hexagonal ZnO (zinc(II) oxide) (P63mc, no. 186), B4 structure, biaxial tension with εxx = εyy and σzz = 0, z ⊥ (10-10); RPBE (remark: not checked against measurements; in r2SCAN an instability sets in before the peak); ideal biaxial strength (first peak of the true stress) 16.2 GPa; engineering biaxial strain at the peak stress 12 %
SiC (F-43m), in biaxial tension in (110), equal strains in the plane, free along its normal; HSE06 on r2SCAN geometries (remark: not checked against measurements); ideal biaxial strength (estimated at r2SCAN's peak strain) 48.9 GPa
AlAs (F-43m), in biaxial tension in (100), equal strains in the plane, free along its normal; PBEsol (remark: not checked against measurements); ideal biaxial strength (first peak of the true stress) 10.4 GPa; engineering biaxial strain at the peak stress 18 %